DFT results

| Compound | Symmetry | Case | Method | Remark | Surface formation energy [J/m2] | experiment |
|---|---|---|---|---|---|---|
| cubic VFeSb(110) slab | - | 8.1 Å slab | DFT (PBE) | doubtful: it includes the strain energy of another functional's geometry | 1.76 | - |
| 6R-calcium disilicide(11-20) slab | #166 | 7.7 Å slab | PET-MAD-S 1.6 (machine-learned potential) | - | 0.96 | - |
| ZrTiO4 | C2/m | (110) surface, 10.9 Å film | PW91 | doubtful: it includes the strain energy of another functional's geometry | 0.59 | - |
| TaNbP2 | Imm2 | (100) surface, 5.0 Å film | MACE-MPA-0 (machine-learned potential) | - | 1.99 | - |
| OsSe2 | Pnnm | (010) surface, 11.9 Å film | DFT (PBEsol) | - | 1.40 | - |
| TiMo(100) slab | #65 | 7.9 Å slab | DFT (PBE) | - | 2.41 | - |
| CrTaO4 | I41md | (110) surface, 4.7 Å film | DFT (PBE) | doubtful: it includes the strain energy of another functional's geometry | 1.06 | - |
| Ga3PAsSb(100) slab | #44 | 6.2 Å slab | DFT (PBE) | - | 0.57 | - |
| HgMg2SeTe2 | Imm2 | (100) surface, 4.5 Å film | DFT (PBEsol) | - | 0.26 | - |
| YScInN3(010) slab | #44 | 4.7 Å slab | PET-OMat-S (machine-learned potential) | - | 0.82 | - |
| TiHfCN(110) slab | #123 | 4.4 Å slab | PET-MAD-S 1.6 (machine-learned potential) | - | 1.82 | - |
| SrPd2Ge2 | I4/mmm | (100) surface, 4.4 Å film | DFT (PBEsol) | - | 1.01 | - |
| gold(111) slab | - | 4.7 Å slab | EAM (force field) | - | 0.75 | Au (Fm-3m): mean surface energy = 1.39 J/m² (polycrystal) |
| β-gallium oxide(100) slab | #12 | 6.1 Å slab | DFT (PBE) | - | 0.42 | - |
| CrB-type nickel monoboride(001) slab | - | 8.9 Å slab | PET-OMAD-S (machine-learned potential) | - | 2.65 | - |
| O1-lithium titanium disulfide(10-10) slab | - | 11.7 Å slab | DFT (r2SCAN) | doubtful: it includes the strain energy of another functional's geometry | 0.65 | - |
| AlB2P2As(11-20) slab | #156 | 7.0 Å slab | DFT (PBE) | - | 0.85 | - |
| orthorhombic PtSi | Pnma | (100) surface, 8.4 Å film | PET-OMAD-S (machine-learned potential) | - | 1.65 | - |
| calcium hydride(110) slab | #225 | 17.1 Å slab | DFT (LDA) | doubtful: it includes the strain energy of another functional's geometry | 0.73 | - |
| wurtzite gallium antimonide(10-10) slab | - | 3.7 Å slab | DFT (PBEsol) | - | 0.43 | - |
| 2H-zinc sulfide(11-20) slab | - | 7.7 Å slab | r²SCAN+rVV10 | - | 0.63 | - |
| BaFe2S4(100) slab | #87 | 10.9 Å slab | PET-OMat-S (machine-learned potential) | - | 0.17 | - |
| AuInSeTe | R3m | (11-20) surface, 9.1 Å film | PET-OMat-S (machine-learned potential) | - | 0.08 | - |
| LiBi | P4/mmm | (110) surface, 9.4 Å film | DFT (PBEsol) | - | 0.50 | - |